First-principles data

crystal & case & theory & remark & result \\
\hline
the gas-phase ligand exchange MoOCl3 + SiH2I2 → MoOCl2I + SiH2ClI & - & ωB97M-V//ωB97X-D3(BJ) & - & Eckart tunnelling correction κ for the highest-energy TS at 100 °C 1; Eckart tunnelling correction κ for the highest-energy TS at 200 °C 1; Eckart tunnelling correction κ for the highest-energy TS at 300 °C 1; Eckart tunnelling correction κ for the highest-energy TS at 400 °C 1 \\
protonolysis reaction SiH(CH$_{3}$)$_{3}$(g) + HCl(g) → SiCl(CH$_{3}$)$_{3}$(g) + H$_{2}$(g) & - & ωB97M-V//ωB97X-D3(BJ) & - & Eckart tunnelling correction κ for the highest-energy TS at 100 °C 1.3; Eckart tunnelling correction κ for the highest-energy TS at 200 °C 1.2; Eckart tunnelling correction κ for the highest-energy TS at 300 °C 1.1; Eckart tunnelling correction κ for the highest-energy TS at 400 °C 1.1 \\
formation of TaI$_{4}$ and HI from TaI$_{5}$ and a free H atom via gas-phase abstraction & - & ωB97M-V//ωB97X-D3(BJ) & - & Eckart tunnelling correction κ for the highest-energy TS at 100 °C 1.1; Eckart tunnelling correction κ for the highest-energy TS at 200 °C 1; Eckart tunnelling correction κ for the highest-energy TS at 300 °C 1; Eckart tunnelling correction κ for the highest-energy TS at 400 °C 1 \\
gas-phase addition of N$_{2}$H$_{4}$ to MoOF$_{4}$ to form Mo(NH$_{2}$NH)(OH)F$_{4}$ & - & ωB97M-V//ωB97X-D3(BJ) & - & Eckart tunnelling correction κ for the highest-energy TS at 100 °C 7.5; Eckart tunnelling correction κ for the highest-energy TS at 200 °C 3.1; Eckart tunnelling correction κ for the highest-energy TS at 300 °C 2.1; Eckart tunnelling correction κ for the highest-energy TS at 400 °C 1.7 \\
gas-phase reaction Mo(N(CH3)2)4 + SiH3NHSiH3 → Mo(N(SiH3)2)(N(CH3)2)3 + HN(CH3)2 & second reactant: a molecular model of an imide bridge; surface modeled: silicon nitride & ωB97M-V//ωB97X-D3(BJ) & - & Eckart tunnelling correction κ for the highest-energy TS at 100 °C 2.3; Eckart tunnelling correction κ for the highest-energy TS at 200 °C 1.7; Eckart tunnelling correction κ for the highest-energy TS at 300 °C 1.4; Eckart tunnelling correction κ for the highest-energy TS at 400 °C 1.3 \\
oxidative addition of CH$_{4}$ to Ir(acac)(CO)$_{2}$ to form IrH(acac)(CH$_{3}$)(CO)$_{2}$ in the gas phase & acac: acetylacetonate & ωB97M-V//ωB97X-D3(BJ) & - & Eckart tunnelling correction κ for the highest-energy TS at 100 °C 1.9; Eckart tunnelling correction κ for the highest-energy TS at 200 °C 1.5; Eckart tunnelling correction κ for the highest-energy TS at 300 °C 1.3; Eckart tunnelling correction κ for the highest-energy TS at 400 °C 1.2 \\
gas-phase reaction Hf(CH3O)(MeCp)2(CH3) + cyclo[NHSiH2NHSiH2] → Hf(cyclo[NSiH2NHSiH2])(CH3O)(MeCp)2 + CH4 & second reactant: a molecular model of a silazane ring of two Si; surface modeled: silicon nitride & ωB97M-V//ωB97X-D3(BJ) & - & Eckart tunnelling correction κ for the highest-energy TS at 100 °C 2.3; Eckart tunnelling correction κ for the highest-energy TS at 200 °C 1.7; Eckart tunnelling correction κ for the highest-energy TS at 300 °C 1.4; Eckart tunnelling correction κ for the highest-energy TS at 400 °C 1.3 \\
vapor-phase conversion of Nb(CH$_{3}$)$_{3}$Cl$_{2}$ and SiH$_{2}$Cl$_{2}$ into Nb(CH$_{3}$)$_{2}$Cl$_{3}$ and SiH$_{2}$ClCH$_{3}$ by exchange of ligands & - & ωB97M-V//ωB97X-D3(BJ) & - & Eckart tunnelling correction κ for the highest-energy TS at 100 °C 1; Eckart tunnelling correction κ for the highest-energy TS at 200 °C 1; Eckart tunnelling correction κ for the highest-energy TS at 300 °C 1; Eckart tunnelling correction κ for the highest-energy TS at 400 °C 1 \\
gas-phase reaction Hf(MeCp)2(CH3)2 + cyclo[CH2SiH2CH2SiH2] → Hf(CH2SiH2CH2SiH2CH3)(MeCp)2(CH3) & second reactant: a molecular model of a carbosilane ring of two Si; surface modeled: a low-k organosilicate & ωB97M-V//ωB97X-D3(BJ) & another of the model's groups binds in the highest saddle, which may lie too low & Eckart tunnelling correction κ for the highest-energy TS at 100 °C 1; Eckart tunnelling correction κ for the highest-energy TS at 200 °C 1; Eckart tunnelling correction κ for the highest-energy TS at 300 °C 1; Eckart tunnelling correction κ for the highest-energy TS at 400 °C 1 \\
gas-phase insertion Pt(CH3)2(cod) + SiCl2 → Pt(SiCl2CH3)(CH3)(cod) & cod: 1,5-cyclooctadiene & ωB97M-V//ωB97X-D3(BJ) & - & Eckart tunnelling correction κ for the highest-energy TS at 100 °C 1; Eckart tunnelling correction κ for the highest-energy TS at 200 °C 1; Eckart tunnelling correction κ for the highest-energy TS at 300 °C 1; Eckart tunnelling correction κ for the highest-energy TS at 400 °C 1 \\
gas-phase reaction H2O + Si(CH3)(OSiH3)3 → CH4 + Si(OH)(OSiH3)3 & second reactant: a molecular model of a methyl; surface modeled: a low-k organosilicate & ωB97M-V//ωB97X-D3(BJ) & - & Eckart tunnelling correction κ for the highest-energy TS at 100 °C 3.2; Eckart tunnelling correction κ for the highest-energy TS at 200 °C 1.9; Eckart tunnelling correction κ for the highest-energy TS at 300 °C 1.5; Eckart tunnelling correction κ for the highest-energy TS at 400 °C 1.4 \\
the gas-phase oxidative addition RhCl(CO) + CH3OH → RhH(CH3O)Cl(CO) & - & ωB97M-V//ωB97X-D3(BJ) & - & quantum tunnelling correction factor at 100 °C from the Eckart model for the singlet pathway's highest transition state 2.5; quantum tunnelling correction factor at 200 °C from the Eckart model for the singlet pathway's highest transition state 1.7; quantum tunnelling correction factor at 300 °C from the Eckart model for the singlet pathway's highest transition state 1.4; quantum tunnelling correction factor at 400 °C from the Eckart model for the singlet pathway's highest transition state 1.3 \\
vapor-phase conversion of NiCl$_{2}$ and Si$_{2}$H$_{6}$ into NiHCl and SiH$_{3}$SiH$_{2}$Cl by exchange of ligands & - & ωB97M-V//ωB97X-D3(BJ) & - & Eckart tunnelling correction κ for the highest-energy TS at 100 °C 1; Eckart tunnelling correction κ for the highest-energy TS at 200 °C 1; Eckart tunnelling correction κ for the highest-energy TS at 300 °C 1; Eckart tunnelling correction κ for the highest-energy TS at 400 °C 1 \\
silyl-transfer reaction HfI$_{4}$ + Si$_{2}$H$_{6}$ → Hf(SiH$_{3}$)I$_{3}$ + SiH$_{3}$I in the gas phase & - & ωB97M-V//ωB97X-D3(BJ) & - & Eckart tunnelling correction κ for the highest-energy TS at 100 °C 1; Eckart tunnelling correction κ for the highest-energy TS at 200 °C 1; Eckart tunnelling correction κ for the highest-energy TS at 300 °C 1; Eckart tunnelling correction κ for the highest-energy TS at 400 °C 1 \\
gas-phase oxidative addition of H$_{2}$O to Co(CO)$_{3}$ to form CoH(OH)(CO)$_{3}$ & - & ωB97M-V//ωB97X-D3(BJ) & - & Eckart tunnelling correction κ for the highest-energy TS at 100 °C 2.2; Eckart tunnelling correction κ for the highest-energy TS at 200 °C 1.6; Eckart tunnelling correction κ for the highest-energy TS at 300 °C 1.4; Eckart tunnelling correction κ for the highest-energy TS at 400 °C 1.3 \\
the gas-phase reaction Si(CH3)3(N(CH3)2) + Si(O)(OSiH3)3 → Si(CH2)(CH3)2(N(CH3)2) + Si(OH)(OSiH3)3 & second reactant: a molecular model of a non-bridging oxygen, which is an Si-O radical; surface modeled: silica & ωB97M-V//ωB97X-D3(BJ) & - & Eckart tunnelling correction κ for the highest-energy TS at 100 °C 1; Eckart tunnelling correction κ for the highest-energy TS at 200 °C 1; Eckart tunnelling correction κ for the highest-energy TS at 300 °C 1; Eckart tunnelling correction κ for the highest-energy TS at 400 °C 1 \\
gas-phase reaction Si(CH3)2(N(CH3)2)2 + Si(OH)(CH3)(OSiH3)2 → Si(CH3)(OSiH3)2(OSi(CH3)2(N(CH3)2)) + HN(CH3)2 & second reactant: a molecular model of a silanol beside a methyl; surface modeled: a low-k organosilicate & ωB97M-V//ωB97X-D3(BJ) & - & Eckart tunnelling correction κ for the highest-energy TS at 100 °C 1; Eckart tunnelling correction κ for the highest-energy TS at 200 °C 1; Eckart tunnelling correction κ for the highest-energy TS at 300 °C 1; Eckart tunnelling correction κ for the highest-energy TS at 400 °C 1 \\
protonolysis reaction BCl$_{3}$(g) + HN(CH$_{3}$)$_{2}$(g) → BCl$_{2}$N(CH$_{3}$)$_{2}$(g) + HCl(g) & - & ωB97M-V//ωB97X-D3(BJ) & - & Eckart tunnelling correction κ for the highest-energy TS at 100 °C 1; Eckart tunnelling correction κ for the highest-energy TS at 200 °C 1; Eckart tunnelling correction κ for the highest-energy TS at 300 °C 1; Eckart tunnelling correction κ for the highest-energy TS at 400 °C 1 \\
silyl-transfer reaction TaCl$_{5}$ + SiHCl$_{3}$ → Ta(SiCl$_{3}$)Cl$_{4}$ + HCl in the gas phase & - & ωB97M-V//ωB97X-D3(BJ) & - & Eckart tunnelling correction κ for the highest-energy TS at 100 °C 1; Eckart tunnelling correction κ for the highest-energy TS at 200 °C 1; Eckart tunnelling correction κ for the highest-energy TS at 300 °C 1; Eckart tunnelling correction κ for the highest-energy TS at 400 °C 1 \\
gas-phase oxidative addition of CH$_{3}$CH$_{2}$I to Co(CO)$_{2}$(NO) to form Co(C$_{2}$H$_{5}$)I(CO)$_{2}$(NO) & - & ωB97M-V//ωB97X-D3(BJ) & spin-contaminated & Eckart tunnelling correction κ for the highest-energy TS at 100 °C 1.3; Eckart tunnelling correction κ for the highest-energy TS at 200 °C 1.2; Eckart tunnelling correction κ for the highest-energy TS at 300 °C 1.1; Eckart tunnelling correction κ for the highest-energy TS at 400 °C 1.1 \\
protonolysis reaction SiHCl$_{3}$(g) + H$_{2}$O$_{2}$(g) → SiCl$_{3}$OOH(g) + H$_{2}$(g) & - & ωB97M-V//ωB97X-D3(BJ) & - & Eckart tunnelling correction κ for the highest-energy TS at 100 °C 4.6; Eckart tunnelling correction κ for the highest-energy TS at 200 °C 2.3; Eckart tunnelling correction κ for the highest-energy TS at 300 °C 1.7; Eckart tunnelling correction κ for the highest-energy TS at 400 °C 1.5 \\
the gas-phase oxygen transfer CrO2Cl2 + CO → CrOCl2 + CO2 & - & ωB97M-V//ωB97X-D3(BJ) & spin-contaminated & quantum tunnelling correction factor at 100 °C from the Eckart model for the singlet pathway's highest transition state 1.3; quantum tunnelling correction factor at 200 °C from the Eckart model for the singlet pathway's highest transition state 1.2; quantum tunnelling correction factor at 300 °C from the Eckart model for the singlet pathway's highest transition state 1.1; quantum tunnelling correction factor at 400 °C from the Eckart model for the singlet pathway's highest transition state 1.1 \\
gas-phase addition of H$_{2}$O to MoOCl$_{3}$ to form Mo(OH)$_{2}$Cl$_{3}$ & - & ωB97M-V//ωB97X-D3(BJ) & - & Eckart tunnelling correction κ for the highest-energy TS at 100 °C 6.4; Eckart tunnelling correction κ for the highest-energy TS at 200 °C 2.9; Eckart tunnelling correction κ for the highest-energy TS at 300 °C 2; Eckart tunnelling correction κ for the highest-energy TS at 400 °C 1.6 \\
protonolysis reaction WCl$_{5}$(g) + HCOOH(g) → W(HCOO)Cl$_{4}$(g) + HCl(g) & - & ωB97M-V//ωB97X-D3(BJ) & - & Eckart tunnelling correction κ for the highest-energy TS at 100 °C 1; Eckart tunnelling correction κ for the highest-energy TS at 200 °C 1; Eckart tunnelling correction κ for the highest-energy TS at 300 °C 1; Eckart tunnelling correction κ for the highest-energy TS at 400 °C 1 \\
bimolecular gas-phase O-transfer step from MoOF$_{4}$ + CO to MoF$_{4}$ + CO$_{2}$ & - & ωB97M-V//ωB97X-D3(BJ) & spin-contaminated & quantum tunnelling correction factor at 100 °C from the Eckart model for the singlet pathway's highest transition state 1.5; quantum tunnelling correction factor at 200 °C from the Eckart model for the singlet pathway's highest transition state 1.3; quantum tunnelling correction factor at 300 °C from the Eckart model for the singlet pathway's highest transition state 1.2; quantum tunnelling correction factor at 400 °C from the Eckart model for the singlet pathway's highest transition state 1.1 \\
silyl-transfer reaction Zn(C$_{2}$H$_{5}$)$_{2}$ + SiH$_{2}$Cl$_{2}$ → Zn(SiHCl$_{2}$)(C$_{2}$H$_{5}$) + C$_{2}$H$_{6}$ in the gas phase & - & ωB97M-V//ωB97X-D3(BJ) & - & Eckart tunnelling correction κ for the highest-energy TS at 100 °C 5.5; Eckart tunnelling correction κ for the highest-energy TS at 200 °C 2.5; Eckart tunnelling correction κ for the highest-energy TS at 300 °C 1.8; Eckart tunnelling correction κ for the highest-energy TS at 400 °C 1.5 \\
vapor-phase conversion of MoO$_{2}$F$_{2}$ and SiH$_{2}$Cl$_{2}$ into MoO$_{2}$ClF and SiH$_{2}$ClF by exchange of ligands & - & ωB97M-V//ωB97X-D3(BJ) & - & Eckart tunnelling correction κ for the highest-energy TS at 100 °C 1; Eckart tunnelling correction κ for the highest-energy TS at 200 °C 1; Eckart tunnelling correction κ for the highest-energy TS at 300 °C 1; Eckart tunnelling correction κ for the highest-energy TS at 400 °C 1 \\
gas-phase reaction MoOF4 + cyclo[OSiH2OSiH2OSiH2OSiH2] → MoO(OSiH2OSiH2OSiH2OSiH2F)F3 & second reactant: a molecular model of a siloxane ring of four Si; surface modeled: silica & ωB97M-V//ωB97X-D3(BJ) (ωB97X-V for some structures) & - & Eckart tunnelling correction κ for the highest-energy TS at 100 °C 1; Eckart tunnelling correction κ for the highest-energy TS at 200 °C 1; Eckart tunnelling correction κ for the highest-energy TS at 300 °C 1; Eckart tunnelling correction κ for the highest-energy TS at 400 °C 1 \\
the gas-phase ligand exchange Ni(CH2CHCH2)2 + SiH2Cl2 → Ni(CH2CHCH2)Cl + SiH2ClCH2CHCH2 & - & ωB97M-V//ωB97X-D3(BJ) & - & Eckart tunnelling correction κ for the highest-energy TS at 100 °C 1; Eckart tunnelling correction κ for the highest-energy TS at 200 °C 1; Eckart tunnelling correction κ for the highest-energy TS at 300 °C 1; Eckart tunnelling correction κ for the highest-energy TS at 400 °C 1 \\
vapor-phase conversion of RuOF$_{4}$ and Al(CH$_{3}$)$_{3}$ into RuO(CH$_{3}$)F$_{3}$ and Al(CH$_{3}$)$_{2}$F by exchange of ligands & - & ωB97M-V//ωB97X-D3(BJ) (ωB97X-V for some structures) & - & Eckart tunnelling correction κ for the highest-energy TS at 100 °C 1; Eckart tunnelling correction κ for the highest-energy TS at 200 °C 1; Eckart tunnelling correction κ for the highest-energy TS at 300 °C 1; Eckart tunnelling correction κ for the highest-energy TS at 400 °C 1 \\
the gas-phase protolysis Rh(CH2CHCH2)3 + CH3OH → Rh(CH2CHCH2)2(CH3O) + CH3CHCH2 & - & ωB97M-V//ωB97X-D3(BJ) & - & Eckart tunnelling correction κ for the highest-energy TS at 100 °C 1; Eckart tunnelling correction κ for the highest-energy TS at 200 °C 1; Eckart tunnelling correction κ for the highest-energy TS at 300 °C 1; Eckart tunnelling correction κ for the highest-energy TS at 400 °C 1 \\
vapor-phase conversion of HfF$_{4}$ and SiH$_{2}$Cl$_{2}$ into HfHF$_{3}$ and SiHCl$_{2}$F by exchange of ligands & - & ωB97M-V//ωB97X-D3(BJ) & - & Eckart tunnelling correction κ for the highest-energy TS at 100 °C 1; Eckart tunnelling correction κ for the highest-energy TS at 200 °C 1; Eckart tunnelling correction κ for the highest-energy TS at 300 °C 1; Eckart tunnelling correction κ for the highest-energy TS at 400 °C 1 \\